Within r2SCAN+rVV10, the reaction N(g) → N(surface) on RuAl(110) surface carrying 4.0 adsorbed nitrogen atoms per nm², with no adsorbates beforehand (periodic surface cell, 1.00 nm² in area) (remark: this method missed its lab check; r2SCAN+rVV10's magnetism here may be an artefact) is found to have an avg. reaction energy, zero to current coverage of -5.71 eV.

a short-circuited Ru(0001)/Hf0.5Zr0.5O2(111)/Ru(0001) capacitor with a polar Pca2_1 film (6 cation planes thick, ordered alloy, hcp Ru strained to fit the film, abrupt single-domain model, polarization counted from cubic fluorite, with 1/4 O added for each outermost cation at its top interface, at the bottom electrode) was studied in LDA on r2SCAN+rVV10 geometries (remark: the same calculation in r2SCAN+rVV10 missed its lab check; includes any change in the interface's bonding), where its n-type Schottky barrier for P away from the electrode relative to P toward it equals -0.20 eV.

The reaction P=O + NH3 → P(NH2)-OH of one molecule with one P=O bond in phosphosilicate glass with one P to eight Si (modelled as Si32P4O74) (at one 1.46 Å bond picked as typical, with the attacked P bonded to O at 1.46, O at 1.55, O at 1.57 and O at 1.58 Å, and the double bond's O to 1 P) was studied in PBE0-D3(BJ) on r2SCAN+rVV10 geometries (remark: the same calculation in r2SCAN+rVV10 missed its lab check on reaction energies; the glass is a bond-switching model), where its E(product) − E(empty glass) − E(free molecule) equals 0.79 eV.

H2O2(ads) on freestanding ML-MoS2 (intact molecule, surface coverage 0.72 nm^-2) was studied in r2SCAN+rVV10 (remark: not checked against measurements), where its adsorption energy E_ads (negative = exothermic) equals -0.23 eV.

One NH3 molecule in Si28B6P4O75 model of BPSG with three B and two P for every 14 Si (energetically preferred site in one glass model, centered 2.18 Å from the nearest atom of the unperturbed network, closest approach N–B at 1.67 Å) was studied in PBE0-D3(BJ) on r2SCAN+rVV10 geometries (remark: not checked against measurements; the glass is a bond-switching model), where its E_sol (vs. free gas, < 0 if bound) equals -1.00 eV.

Mg-Hf co-doped wurtzite GaN with 8.33% Mg and 8.33% Hf on the cation sites ((0001) thin film under 0% biaxial strain, one quasirandom Ga40Mg4Hf4N48 supercell, monodomain state) was studied in r2SCAN meta-GGA (remark: not checked against measurements), where its e33 equals 1.17 C m⁻², its e31 equals -0.46 C m⁻², its e15 equals -0.27 C m⁻² and its e31,f equals -0.84 C m⁻².

Within r2SCAN+rVV10//rev-vdW-DF2, the surface reaction CH3N(C)CH2CNCH3(ads) + O(ads) → CH3N(C)CH2CNCH2(ads) + OH(ads) on Ni(111) (remark: the same calculation in rev-vdW-DF2 missed its lab check) is found to have an activation energy Ea (reference: reactants adsorbed separately) of 1.10 eV.

the elementary step SiICH3* → SiCH3* + I* on Si-terminated MoSi2(10-11) (hexagonal phase) was studied in harmonic transition-state theory on r2SCAN+rVV10//rev-vdW-DF2 (remark: the same calculation in rev-vdW-DF2 missed its lab check on barriers; the surface itself rearranges), where its 300 °C reverse rate constant per site at unit coverages, log10(k/s⁻¹) equals 3.8.